1. ordered LiTa0.5Nb0.5O3 (R-3), uniaxial strain ε = -1.2% along [0001]: DFT-PBEsol (remark: doubtful) direction-averaged hole mass mh (harmonic mean) 1.663 m_e
2. B2NP (Amm2): DFT (LDA) direction-averaged hole mass mh (harmonic mean) 0.479 m_e
3. AlGaO3 (R3c), at a pressure of 2.5 GPa: rev-vdW-DF2 direction-averaged hole mass mh (harmonic mean) 1.521 m_e
4. BiSb3SeTe5 (Cm): r2SCAN+rVV10 (remark: doubtful: the gap is so narrow that the bands may be inverted) direction-averaged hole mass mh (harmonic mean) 0.111 m_e
5. ordered KInI0.5Cl0.5Br (P4mm): DFT-PBE (remark: doubtful) direction-averaged hole mass mh (harmonic mean) 1.531 m_e
6. O6PbSrTi2 (P4/mmm), (001) in-plane biaxial strain of +2.4%, no out-of-plane cell relaxation: DFT-PBE (remark: doubtful) direction-averaged hole mass mh (harmonic mean) 1.756 m_e, strain energy 16.61 meV atom⁻¹
7. insoluble anhydrite (CaO4S): DFT-PBEsol (remark: doubtful) direction-averaged hole mass mh (harmonic mean) 3.606 m_e
8. Al2CaO6Zr (P4/mmm): DFT-PBEsol direction-averaged hole mass mh (harmonic mean) 0.761 m_e
9. ordered Ge0.25Si0.75O2 (P3), -1.5% biaxial strain parallel to (0001): DFT-PBE direction-averaged hole mass mh (harmonic mean) 1.942 m_e, strain energy 2.006 meV atom⁻¹, ⟨σ∥⟩ (tension positive) -1.046 GPa
10. Hf2O6PbSr (P-6m2), in the PbSrPt2O6 lattice: LAK (remark: doubtful) direction-averaged hole mass mh (harmonic mean) 1.466 m_e
11. antifluorite Li2Te (Fm-3m): PBE+D3 direction-averaged hole mass mh (harmonic mean) 0.453 m_e
12. ordered GeZr0.5Hf0.5O3 (P4/mmm): DFT-PBE (remark: doubtful) direction-averaged hole mass mh (harmonic mean) 1.657 m_e
13. F6HfLi2 (P-31m): DFT-PBEsol (remark: doubtful) direction-averaged hole mass mh (harmonic mean) 2.179 m_e
14. ordered Sc0.5Al0.5N (R-3m), -1% biaxial strain parallel to (11-20): DFT-PBE direction-averaged hole mass mh (harmonic mean) 0.479 m_e, strain energy 3.356 meV atom⁻¹, ⟨σ∥⟩ (tension positive) -5.258 GPa
15. Hf3N8Si3 (R3): rev-vdW-DF2 direction-averaged hole mass mh (harmonic mean) 1.820 m_e
16. CdO6Sr2W (Imm2): DFT (r2SCAN) (remark: doubtful) direction-averaged hole mass mh (harmonic mean) 0.653 m_e